Simulation summary

Task: estimate the BEEF-vdW result for the point defect P_S (site 3 of 3) in TaW2S5Se (space group Cm) (doped with 20% phosphorus).
Answer: density of electronic states g(E) within roughly 0.4 eV on either side of the Fermi level 0.565 states/eV per atom